DFT results

r2SCAN meta-GGA run on CoPtNi2Ge2 [P4mm, #99], on the lattice of PdPtNi2Ge2 finished: net magnetic moment μ = 0.16 μB per atom
r2SCAN meta-GGA run on Mg2TaO3 [P-3m1, #164] finished: density of states N(E) averaged over approximately EF ± 0.2 eV = 0.141 states/eV per atom
GGA-PBEsol run on GeSiO3 [Pm-3m, #221], on the lattice of GeTiO3 (remark: doubtful: two programs disagree under PBEsol) finished: optical constant n at 589 nm = 2.988
HSE06 hybrid DFT run on Ba2HgAs2 [Cmc21], -0.8% biaxial strain in the (001) plane finished: mean atomic volume = 32.4 A^3/atom